Simulation summary

formula & space group & system & functional & electronic DOS in a window of about ±0.4 eV centered on the Fermi energy [states/eV per atom] \\
\hline
A15 Nb3Sn & Pm-3n & - & r2SCAN & 1.125 \\
HfZrTiN & Cm & m/n superlattice, m = 2, n = 2 & r2SCAN & 0.654 \\